Simulation summary

crystal & system & method & remark & quadrupole coupling C_Q of ¹⁷O [MHz] \\
\hline
amorphous InGaZnO4 of low density (5.24 g/cm³) & O atom (bonded to 1 In, 1 Ga and 1 Zn at 1.85 to 2.11 Å), defect-free, quenched sample 2 & LAK on r²SCAN geometries & such values missed their lab check; a learned potential made the glass & 6.18 \\